Compound	Space group	Method	Volume per atom [Å³/atom]
Ga<sub>2</sub>In<sub>2</sub>SbP<sub>3</sub>	R3m, #160	SevenNet-l3i5 (machine-learned potential)	25.7